Calculations on Ruddlesden-Popper barium orthoplumbate(001) surface [I4/mmm] (slab thickness = 13.3 Å) with PBE+D3 (remark: doubtful: it includes the strain energy of another functional's geometry) yield a surface energy of 0.70 J/m2.

Calculations on trilithium bismuthide(0001) surface [P63/mmc] (slab thickness = 8.5 Å) with DFT-PBEsol (remark: doubtful: it includes the strain energy of another functional's geometry) yield a surface energy of 0.36 J/m2.